formula	space group	case	method	remark	result	experiment
Cu2 Pt1 Rh1	#160	(11-20) surface, 4.0 Å thick film	GGA-PBEsol	-	electron work function 4.78 eV	-
ordered Hf<sub>0.25</sub>Zr<sub>0.5</sub>Ti<sub>0.25</sub>O<sub>2</sub>	#44	(100) surface, 10.1 Å thick film	SevenNet-0 (machine-learned potential)	doubtful: a label or description may not fit the structure that was computed	surface energy 0.88 J m⁻²	-
Cr1 Mo3 Nb4	#123	(110) surface, 4.5 Å thick film	HSE	-	net magnetic moment μ 0.48 μ_B/atom	-
As2 B1 Ga1	#42	neutral As-on-Ga antisite defect (As<sub>Ga</sub>) (site 2 of 2), pure-element reservoirs, 32-atom supercell	vdW-DF2	-	formation energy E<sub>f</sub> 1.63 eV	-
GdNi3PdIn	R3m	-	GGA-PBEsol	-	net magnetic moment μ 1.16 μ_B/atom	-
Ag2 Al1 Cu9 Ni3	#8	-	HSE	-	D(E) averaged from about 0.4 eV below to about 0.4 eV above E<sub>F</sub> 0.253 states/eV per atom; degree of spin polarisation around E<sub>F</sub> -9.64 %; maximum spin magnetic moment on a single atom 0.809 μ_B	-
Mg1 Rh1 Ru1 Si1	#216	(110) surface, 12.6 Å thick film	BEEF-vdW	-	computed band gap 0.00 eV	-
Ba1 Ir1 Rh1 Sn2	#129	(100) surface, 6.9 Å thick film	HSE	-	computed band gap 0.00 eV	-
Mo1 O8 Re1 V1	#156	-	r²SCAN	-	net magnetic moment μ 0.18 μ_B/atom	-
Al1 Mn1 S7 Y3	#173	Bi dopant on a S site (Bi<sub>S</sub>) (site 3 of 3), 1 out of 14	PBEsol+U	not the ground state	total spin moment per cell 9 μ_B; maximum spin magnetic moment on a single atom 4.427 μ_B	-
ordered TiMo<sub>4</sub>Ge<sub>1.5</sub>Si<sub>1.5</sub>	#1	neutral Ti-on-Ge antisite defect (Ti<sub>Ge</sub>) (next to 2 Ge and 8 Mo), simulation box of 32 atoms	GGA-PBEsol	doubtful: it relaxed to a cell whose proportions differ from the given one's by over 8%	D(E) averaged from about 0.4 eV below to about 0.4 eV above E<sub>F</sub> 0.618 states/eV per atom	-
Ta5Mo3	P4/mmm	neutral Ta vacancy (site 3 of 3), 32-atom cell	r²SCAN	-	max. displacement of host atoms 0.048 Å	-
MnPtSe4	C2/m	Cr substituting for Mn, 1 in 6	HSE12	not the ground state; doubtful: the moment doesn't fit the electron count, so bands are partly filled on this k-mesh	computed energy gap between occupied and unoccupied states 0.000 eV; total spin moment per cell 17.75 μ_B; maximum spin magnetic moment on a single atom 3.919 μ_B	-
Sn3 Y4	#220	-	GGA-PBEsol	-	D(E) averaged from about 0.4 eV below to about 0.4 eV above E<sub>F</sub> 0.538 states/eV per atom	-
ordered W<sub>0.8</sub>Mo<sub>0.2</sub>GeSi	#1	Bi dopant on a Ge site (Bi<sub>Ge</sub>) (next to 2 Ge, 3 Si and 5 W), 1 out of 10	HSE	-	D(E) averaged from about 0.4 eV below to about 0.4 eV above E<sub>F</sub> 0.134 states/eV per atom	-
Ag3 Co1 Ti4	#21	-	EAM (force field)	-	average volume per atom 16.9 Å^3/atom	-
Ge3 O8 Ti1	#10	neutral vacancy on the Ti sublattice (V<sub>Ti</sub>), simulation box of 48 atoms	GGA-PBEsol	doubtful: the moment doesn't fit the electron count, so bands are partly filled on this k-mesh	total spin moment per cell 2.666 μ_B; maximum spin magnetic moment on a single atom 0.370 μ_B	-
Au2 Ta3	#139	(001) surface, 22.8 Å thick film	r²SCAN	-	electron work function 4.90 eV	-
Ga1 Sc1 Zn2	#123	Ge dopant on a Ga site (Ge<sub>Ga</sub>), x_Ge = 12.5%	DFT-LDA	-	D(E) averaged from about 0.4 eV below to about 0.4 eV above E<sub>F</sub> 0.517 states/eV per atom	-
Al1 O5 Ti2	#63	-	HSE	doubtful: it includes the strain energy of another functional's geometry	formation energy per atom -3.10 eV/atom	-
Ni3 Ru5	#187	-	r²SCAN	-	average volume per atom 12.5 Å^3/atom	-
Mo3VSe7Te	Cm	I substituting for Se (site 3 of 5), 1 in 28	DFT-LDA	doubtful: it includes the strain energy of another functional's geometry	energy of substitution 0.24 eV	-
Co5Pd3	I4/mmm	-	r²SCAN	-	formation energy per atom 0.05 eV/atom	-
Pt2NiCu5	Pmmm	neutral Cu vacancy (site 3 of 4), 32-atom cell, from the pure elements	r²SCAN	-	formation energy E<sub>f</sub> 1.33 eV	-
baddeleyite-type TaNO	-	Ga dopant on a Ta site (Ga<sub>Ta</sub>), 1 out of 8	GW (G₀W₀@r²SCAN)	-	computed largest E<sub>g</sub> near the Fermi energy 1.103 eV; computed energy gap between occupied and unoccupied states 0.589 eV	undoped TaNO (P21/c): band gap = 2.5 eV (approximate value)
Ba3 Nb1 O9 Sn2	#164	-	HSE	doubtful: it includes the strain energy of another functional's geometry	energy relative to the composition-weighted average of BaSnO<sub>3</sub> and BaNbO<sub>3</sub> in their Pm-3m forms 46.90 meV per atom	-
Ca4 Co3 Ni1 O4	#69	-	GGA-PBEsol	-	average volume per atom 14.1 Å^3/atom	-
N5 Ti2 V1 Zr2	#166	Hf dopant on a Zr site (Hf<sub>Zr</sub>), 1 out of 8	r²SCAN	doubtful: the cells may differ in a second way, such as a distortion that only some of them made, so their differences needn't come from the stated change	ΔV/V (per-atom volumes) -0.050 %	-
Al6 Ni3 Pt1	#156	(11-20) surface, 6.1 Å thick film	HISS	doubtful: it includes the strain energy of another functional's geometry	surface energy 1.84 J m⁻²	-
NaCoF3	Cmcm	O substituting for F (site 1 of 2), 1 in 18	HSE	-	unit cell dimension a 3.079 Å; b-axis lattice constant 10.18 Å; c 7.377 Å; ⟨d⟩ from the doped site to its 2 NNs 1.827 Å	-
Ag1 Ca1 I1 Te1	#12	-	rev-vdW-DF2	-	conduction-band effective mass 0.25 m0	-
Al1 Hf1 Ir2 Sr1	#119	(100) surface, 4.2 Å thick film	HSE	-	D(E) averaged from about 0.2 eV below to about 0.2 eV above E<sub>F</sub> 0.634 states/eV per atom	-